Computed values

compound & space group & functional & result \\
\hline
InSiTe3 & No. 148 & rev-vdW-DF2 & mass density 5.59 g/cm³; decomposition energy (negative if stable) -42 meV/atom \\
Ba4Br2Si3 & No. 14 & r²SCAN+rVV10 & mass density 4.60 g/cm³; decomposition energy (negative if stable) -19 meV/atom; atomization energy per atom 4.17 eV atom⁻¹ \\